AgGa2Si2AsP4 [P1] by HSE06 hybrid DFT => BTE-calculated κ_latt in the direction of easiest heat flow at 300 K (DFT-HSE06) 13.31 W m⁻¹ K⁻¹, κL/κL,bulk for a grain size of 50 nm (HSE06, 300 K) 22 %
Y3InTe6 [Cmc21, #36] by HSE06 hybrid DFT => calculated smallest direct gap 1.59 eV
SrCu2Ge2 [I4/mmm], (103) surface by r2SCAN+rVV10 => surface energy σ 1.05 J/m2
LiSc2F7 [I-4m2, #119] by r2SCAN meta-GGA => r2SCAN electronic dielectric constant 2.13
pyrite-type PtP2 by HSE06 hybrid DFT => magnetization M 0.00 μB per atom
half-Heusler LuPdSb, temperature: 300, bands: hse06, carriers: holes, doping: 19 by phonons at Γ and the response to a field (r2SCAN) => AMSET input static dielectric constant ε0 19.0, effective polar phonon frequency in energy units 19 meV
BaReOs3Si4 [P1, #1] by r2SCAN meta-GGA => calculated band gap 0.00 eV
MgIrIn [P42/mmc, #131] by r2SCAN meta-GGA => bulk elastic modulus 112 GPa
BeSiS3 [P-42m, #111] by r2SCAN meta-GGA => enthalpy of formation -0.91 eV atom⁻¹
AlN by Boltzmann equation in r2SCAN => wave-like tunneling fraction of the lattice thermal conductivity at 300 K from the Boltzmann transport equation with r2SCAN 0.03 %, κph anisotropy ratio (max/min, 300 K, r2SCAN-BTE) 1.12, minimum over directions of the lattice thermal conductivity κl at 300 K from r2SCAN Boltzmann transport 311.56 W m⁻¹ K⁻¹, mean relative phonon linewidth at 300 K (BTE, r2SCAN) 0.19 %, isotropic average of the lattice thermal conductivity tensor at 300 K (Boltzmann transport, r2SCAN meta-GGA) 336.82 W m⁻¹ K⁻¹, r2SCAN orientationally averaged lattice thermal conductivity κ_lat for 20 nm grains at 300 K 36.5 W m⁻¹ K⁻¹ [experiment: thermal conductivity = 285 W/(m K) (2H)]
MnHf2S4 [Fd-3m, #227] by r2SCAN meta-GGA => calculated band gap 0.00 eV
Ta5GaSn2(112) surface [I4/mcm, #140] by r2SCAN meta-GGA => surface energy σ 1.98 J/m2